Simulation summary

bare a-Al$_{2}$O$_{3}$, reaction Al* + CH3COOH(g) → Al(CH3COO)* + H* (on O) at a top Al atom (originally bonded to 3 O), 1.11 nm² cell by rev-vdW-DF2//r2SCAN+rVV10 (remark: not checked against measurements; one patch of a glass that a learned potential made) -> reaction energy of the ligand's uptake -2.56 eV
α-AlF$_{3}$(01-12) decorated with a single added AlF$_{3}$ unit, reaction Al(SCH3)* + F* + CH3SH(g) → Al(SCH3)2* + HF(g) at the added Al atom (originally bonded to 5 F), 1.92 nm² cell by rev-vdW-DF2//r2SCAN+rVV10 (remark: not checked against measurements) -> reaction energy of the ligand's uptake 0.46 eV